{"compound": "β-trisilicon tetranitride", "system": "As substitutional on N, 3-coordinate N site, mean N–Si bond length 1.74 Å, spin-only moments 1 μB (charge +1) and 0 μB (charge 0), charge +1 in a higher-lying local minimum", "method": "HSE06", "remark": "one charge is never the lowest (negative U); such values missed their lab check", "relaxation energy (charge +1, from the geometry of charge 0) [eV]": 0.99, "Huang Rhys factor (charge +1, from the geometry of charge 0)": 20, "effective phonon energy (charge +1, along the +1/0 configuration coordinate) [meV]": 42, "relaxation energy (charge 0, from the geometry of charge +1) [eV]": 1.44, "Huang Rhys factor (charge 0, from the geometry of charge +1)": 28, "effective phonon energy (charge 0, along the +1/0 configuration coordinate) [meV]": 47}
{"compound": "4H-carborundum", "system": "Au substitutional on Si, hexagonal Si site, spin moment 1 μB in charge state -2 and 0 μB in charge state -3", "method": "HSE06", "remark": "such values missed their lab check", "relaxation energy (charge -2, from the geometry of charge -3) [eV]": 0.25, "Huang Rhys factor (charge -2, from the geometry of charge -3)": 3.4, "effective phonon energy (charge -2, along the -2/-3 configuration coordinate) [meV]": 62, "relaxation energy (charge -3, from the geometry of charge -2) [eV]": 0.26, "Huang Rhys factor (charge -3, from the geometry of charge -2)": 3.4, "effective phonon energy (charge -3, along the -2/-3 configuration coordinate) [meV]": 64}
{"compound": "monoclinic hafnium dioxide", "space_group": "P21/c", "system": "Ni substitutional on Hf, overall spin moment 1 μB when the defect charge is -1, 2 μB when it is -2", "method": "r²SCAN", "remark": "the spin is unsure; such values missed their lab check", "relaxation energy (charge -1, from the geometry of charge -2) [eV]": 0.92, "Huang Rhys factor (charge -1, from the geometry of charge -2)": 19, "effective phonon energy (charge -1, along the -1/-2 configuration coordinate) [meV]": 40, "relaxation energy (charge -2, from the geometry of charge -1) [eV]": 1.08, "Huang Rhys factor (charge -2, from the geometry of charge -1)": 25, "effective phonon energy (charge -2, along the -1/-2 configuration coordinate) [meV]": 37}
{"compound": "elemental silicon (Si)", "system": "pair made of a monovacancy and As at a substitutional site, overall spin moment 1 μB when the defect charge is 0, 0 μB when it is -1", "method": "HISS", "remark": "the spin is unsure; such values missed their lab check", "relaxation energy (charge 0, from the geometry of charge -1) [eV]": 0.43, "Huang Rhys factor (charge 0, from the geometry of charge -1)": 23, "effective phonon energy (charge 0, along the 0/-1 configuration coordinate) [meV]": 18, "relaxation energy (charge -1, from the geometry of charge 0) [eV]": 0.25, "Huang Rhys factor (charge -1, from the geometry of charge 0)": 17, "effective phonon energy (charge -1, along the 0/-1 configuration coordinate) [meV]": 15}
{"compound": "quartz (silicon dioxide)", "space_group": "P3221", "system": "Nb substitutional on Si, overall spin moment 2 μB when the defect charge is -1, 1 μB when it is -2", "method": "DD-r²SCAN", "remark": "such values missed their lab check", "relaxation energy (charge -1, from the geometry of charge -2) [eV]": 4.09}
{"compound": "gallium(III) nitride (GaN)", "system": "Mo interstitial, M_tot = 2 μ_B at q = +4, M_tot = 3 μ_B at q = +3, metastable state at q = +4", "method": "HISS", "remark": "an unsure charge correction; such values missed their lab check", "relaxation energy (charge +4, from the geometry of charge +3) [eV]": 0.84, "Huang Rhys factor (charge +4, from the geometry of charge +3)": 23, "effective phonon energy (charge +4, along the +4/+3 configuration coordinate) [meV]": 32, "relaxation energy (charge +3, from the geometry of charge +4) [eV]": 0.98, "Huang Rhys factor (charge +3, from the geometry of charge +4)": 27, "effective phonon energy (charge +3, along the +4/+3 configuration coordinate) [meV]": 33}